{"compound": "Lu2Mn17C3", "space_group": "R-3m", "method": "PBE", "formation enthalpy [eV atom⁻¹]": -0.1}